First-principles data

With rev-vdW-DF2, we obtain for the reaction CH3CCH* → CH2CCH* + H* on Cu(111) a C-H separation at the saddle point for the dissociating bond of 1.69 angstrom, a modulus of the imaginary harmonic frequency of the transition structure on a rigid slab of 1086 cm⁻¹, a total net Bader charge of the adsorbed species in the TS geometry of -0.64 e and a zero-point energy correction to the forward activation energy of -0.18 eV.